{"formula": "Zr3Co3Zn2Hg", "sg": "Amm2", "case": "ordered Pm structure with 50% unlike-atom pairs", "xc": "DFT-r2SCAN", "N(E) within ~0.4 eV of EF [states/eV per atom]": 0.699, "DOS spin polarization near EF [%]": -10.46, "highest spin magnetic moment among all atomic sites [Bohr magnetons]": 1.607, "relative energy vs. the Amm2 ordering with 33% heteroatomic pairs [meV/atom]": -22.93}
{"formula": "TiPt3Se6Te2", "sg": "P3m1", "case": "at the lattice parameters of HfPt3Se6Te2", "xc": "r²SCAN+D3(BJ)", "N(E) within ~0.4 eV of EF [states/eV per atom]": 0.321, "DOS spin polarization near EF [%]": 17.96, "highest spin magnetic moment among all atomic sites [Bohr magnetons]": 0.181}